## corundum-type Ga$_{2}$O$_{3}$, carbon incorporated on the gallium sublattice, charge +1, C relaxed off the site
PBEsol (partly with r2SCAN force constants) + T-matrix results
remark: not checked against measurements; the defect's scattering is probably a little low; a charged defect's resonance can depend on the cell's size
lowest phonon scattering resonance frequency (sharp or broad) from phase-shift analysis: 4.0 THz